DFT results

We ran optB88-vdW//rev-vdW-DF2 on the reaction RuCl2* + H* → RuCl* + HCl* on Ru/Si-terminated CsCl-type RuSi(110) (remark: this method puts whole depositions too far uphill) and found that its ΔE_rxn (species adsorbed separately) is 1.27 eV.
When rutile TiO2 with 1 Al_Ti and 1 H_i per 8-f.u. cell (SnO2-clamped (110) epitaxial film, most stable arrangement identified, space group P1, ideal rutile axis convention with a ≤ b) is calculated with PBEsol on r2SCAN+rVV10 geometries (remark: this method missed its lab check), the clamped-ion permittivity ε∞,a is 6.15, the ε∞ along b is 5.99 and the optical dielectric constant along the c axis is 6.37.
When H abstraction from adsorbed SiH2OC(CH3)(CHC(CH3)(O)), giving SiHOC(CH3)(CHC(CH3)(O))* + H*, on Co/Si-terminated CoSi2(110) is calculated with r2SCAN+rVV10//rev-vdW-DF2 (remark: not checked against measurements), the ΔE_rxn (species adsorbed separately) is 0.12 eV.
When bis(cyclopentadienyl)ruthenium adsorbed on a full inhibitor layer of acetic acid (bound by AcOH + OH* → C2H3O2* + H2O; 3.4 per nm²), less one molecule per cell, on amorphous SiO2 with 4.1×10¹⁴ OH/cm² (1.45 nm² supercell) is calculated with r2SCAN+rVV10 (remark: not checked against measurements; one patch of a glass that a learned potential made; the slab has a lower form), the non-dissociative adsorption energy (negative if bound) is -0.61 eV.
We ran transition-state theory on RPBE with r2SCAN+rVV10's prefactor on a single Mo adatom at a close-packed step, with Al in every second site of its edge, of Mo(110) (remark: the same calculation in r2SCAN+rVV10 missed its lab check on barriers; the adatom is metastable, as it's lower once it enters or rearranges the surface; the added element's arrangement is assumed) and found that its adatom jump rate per path on the terrace at 25 °C is 310 s⁻¹, its adatom jump rate per path on the terrace at 100 °C is 29000 s⁻¹, its adatom jump rate per path on the terrace at 250 °C is 5.1e+06 s⁻¹ and its adatom jump rate per path on the terrace at 400 °C is 8.9e+07 s⁻¹.
When [FeCl3(OH)]- in aqueous media (tetrahedral, sextet) is calculated with B3LYP-D4/C-PCM with no outer waters, the shortest bonded Fe–Cl distance is 2.247 Å, the longest bonded Fe–Cl distance is 2.252 Å and the Fe–OOH distance is 1.845 Å.
When interstitial H near the interface of pseudomorphic Al0.5Ga0.5N on GaN(0001) (5.3 Å into the GaN from interface 1, the Ga face, (0001), of GaN against Al0.5Ga0.5N, bonded to 1 N at charge +1, bonded to 3 Ga at charge -1) is calculated with HSE06 (remark: one site in one model; this method missed its lab check), the trap energy ET − EV for the +1/-1 transition, with respect to the GaN valence band is 2.91 eV, the E_CBM(GaN) − ε(+1/-1) is 0.30 eV, the trap energy ET − EV for the +1/-1 transition, with respect to the Al0.5Ga0.5N valence band is 3.36 eV and the E_CBM(Al0.5Ga0.5N) − ε(+1/-1) is 0.78 eV.
When a free-standing (110) film of 8 cation layers cut from cubic (fluorite, Fm-3m) CeO2 (with 2 × (O replaced by 2 F) on each face per 42 Å² cell) is calculated with r2SCAN+rVV10 (remark: not checked against measurements; the k-mesh can miss a band edge), the ionisation energy (mean of both faces) is 9.35 eV, the depth of the conduction band minimum below the vacuum level, averaged over both faces is 7.25 eV and the theoretical bandgap energy (counting any surface states) is 2.10 eV.
When an O atom (bonded to 1 In and 2 Ga; 3.21 Å from the defect) at interstitial H (charge -1; as H on metal; nearest metals Zn at 1.7 Å, Zn at 1.8 Å, Zn at 2.9 Å, In at 3.0 Å and Ga at 3.6 Å) in low-density a-InGaZnO4 (ρ = 5.24 g/cm³) is calculated with HSE06 on r2SCAN geometries (remark: such values missed their lab check; a learned potential made the glass; usually not the lowest form at this charge; includes a lasting rearrangement of the glass), the C_Q (e²qQ/h) of ¹⁷O is 6.50 MHz.
We ran PBEsol ΔSCF on r2SCAN+rVV10 geometries on a C atom (in C6H5S; bonded to H and 2 C, and to Co of the surface; C-C 1.43 to 1.44 Å, C-surface Co 2.32 Å; one of 2 alike) of reacted PhSH (split into C6H5S (on Co) and H (on Co)) on clean Co(0001) (surface concentration Γ = 1.19 nm⁻²) (remark: its lab check passed, but had no case like this; other products may be lower) and found that its C 1s core-level binding energy relative to EF (calibrated against one experimental peak) is 284.72 eV.
When polar orthorhombic (Pca21) ZrO2 with Ti on 6.25% of the cation sites ((001) thin film, in-plane biaxial strain -1%, one Zr30Ti2O64 quasirandom supercell, homogeneous ferroelectric switching along the Pbcm path in which O²⁻ penetrates the cation planes) is calculated with r2SCAN+rVV10, the anion switching displacement relative to the cations (mean) is 0.687 Å and the mean effective charge of an anion over its switching displacement is -1.99 e.
When gaseous InHFCl (name: chlorofluorohydridoindium) is calculated with binary-encounter-Bethe (BEB) theory on Hartree-Fock orbitals with an ωB97M-V threshold (remark: not checked against measurements), the Maxwell-averaged electron ionisation rate coefficient ⟨σv⟩ at Te = 2 eV is 9.4e-17 m³/s, the Maxwell-averaged electron ionisation rate coefficient ⟨σv⟩ at Te = 3 eV is 1e-15 m³/s, the Maxwell-averaged electron ionisation rate coefficient ⟨σv⟩ at Te = 5 eV is 8.1e-15 m³/s and the Maxwell-averaged electron ionisation rate coefficient ⟨σv⟩ at Te = 10 eV is 4.7e-14 m³/s.
When Ti:Hf0.5Zr0.5O2 in the antipolar Pbca phase, 37.5 cation% Ti (stress-free, Ti12Hf10Zr10O64 SQS supercell, one configuration) is calculated with PBEsol (remark: not checked against measurements), the ΔE relative to the monoclinic phase is 80.4 meV per formula unit.
We ran r2SCAN+rVV10 on a Si atom (in SiH2; bonded to 2 H, and to 4 Cu of the surface) of reacted SiH4 (split into SiH2 (on Cu) and 2 × H (on Cu)) on bare Cu(100) (coverage 0.99 per nm²) (remark: other products may be lower) and found that its shortest Si–H bond is 1.48 Å, its length of the longest silicon–hydrogen bond is 1.61 Å, its distance from Si to the nearest surface Cu atom is 2.38 Å, its Si-Cu bond length to surface (max) is 2.46 Å and its height z (z = 0 at the top heavy atom of the adsorbate-free surface) is 1.6 Å.
When a complex of a hafnium vacancy and a hydrogen interstitial in monoclinic hafnium dioxide (charge -3, atom: Hf with 7 O at 1.94 to 2.38 Å, 2.9 Å from the defect) is calculated with r2SCAN ΔSCF (remark: such values missed their lab check, which had only other elements; the frozen core may make Hf's shifts 10 to 20% too large), the Hf 4f XPS chemical shift relative to the defect-free host is -0.96 eV, the initial-state component of the hafnium 4f XPS chemical shift, referenced to the defect-free host is -0.96 eV and the final-state term of the Hf 4f CLS (referenced to the defect-free bulk) is 0.00 eV.
We ran r2SCAN+rVV10 on a MgO/CaO superlattice (rock salt, (001) orientation) ((m, n) = (2, 2) cation layers, stress σ = 0, space group P4/nmm) (remark: not checked against measurements) and found that its effective coordination number (ECoN) of Ca is 5.8, its maximum Ca displacement from the ideal position is 0.10 Å and its maximum O displacement from the ideal position is 0.16 Å.